Simulation summary

(111) surface of iridium with 25% of its fcc hollows occupied by oxygen in a 2×2 superstructure, surface Ir atom (bonded to 9 Ir, and to Br of the adsorbate; 1.2 Å below the adsorbate-free surface's top heavy atom; one of 2 alike) beside intact adsorbed SiBr4, 0.98 nm⁻² coverage
functional: r2SCAN+rVV10
remark: at best metastable, as a reacted form is lower
length of the shortest iridium–iridium bond: 2.69 Å
maximum bond distance r_max(Ir–Ir): 2.74 Å
r(Ir_surf–Br_ads): 2.51 Å